Simulation summary

Q: What does r2SCAN+rVV10 give for CsMnSb (space group P4/nmm, no. 129) (remark: without LO-TO splitting)?
A: The highest optical phonon frequency at Γ is 190 cm-1.

Task: estimate the r2SCAN+rVV10 result for hexagonal cesium magnesium bromide CsMgBr3 (space group P63/mmc, No. 194) (remark: without LO-TO splitting).
Answer: highest optical phonon frequency at Γ 336 cm-1